Calculated properties

[PBE] monoclinic Ga3Te2Se in C2/m, Fe atom occupying a Ga lattice site (next to 1 Ga, 2 Se and 1 Te), 1 in every 18 substituted (remark: doubtful: the moment doesn't fit the electron count, so bands are partly filled on this k-mesh): net spin magnetic moment per cell = 3.624 μB, max. atomic spin moment m_s = 3.135 μB
[PBE] orthorhombic Sc2YN3 in Cmcm, C atom occupying a N lattice site (next to 4 Sc and 2 Y), C doping level: 4.17% (remark: doubtful): net spin magnetic moment per cell = 0.222 μB, max. atomic spin moment m_s = 0.076 μB